Simulation summary

According to PBEsol, Au3Sn2Sb2 in C2/m, #12 has a mean atomic volume of 23.8 Å³ per atom.
At the MACE-MPA-0 (machine-learned potential) level, a neutral Ge vacancy in AgInGeO4 in I-4 (28-atom cell, from the pure elements) shows a formation enthalpy of 8.76 eV.
According to r2SCAN+D4, the (001) surface plane of orthorhombic antiperovskite Sr3SiO (7.0 Å film) has a CBM depth below vacuum of 1.67 eV.
According to PBEsol, Hg substituting for Zn in ZnAs2 in P43212 (1 in 16) has a substitutional energy of 0.65 eV.